First-principles data

the reaction MoCl4* → MoCl3* + Cl* on Si-terminated Mo3Si(110) precovered with 7.4 CH3 per nm², 1.35 nm² cell by rev-vdW-DF2 (remark: the layer has a lower arrangement that the search missed; the layer rearranges into a higher form than its reference, and a lower one may exist) -> Mo-Cl distance in the transition state (breaking bond) 3.08 Å, magnitude of the transition state's imaginary frequency (rigid slab) 70 cm-1, net Bader charge on the adsorbate in the transition state -1.21 e, zero-point correction to the forward barrier 0.03 eV